Calculated properties

We ran PBE+D3(BJ) on a two-dimensional structure of δ-CdI₂O₆ (1L) and found that its mean distance to the nearest neighbour is 1.895 Å, its height between the outermost atoms is 7.401 Å, its lattice constant a is 5.684 Å and its lattice constant b is 5.916 Å.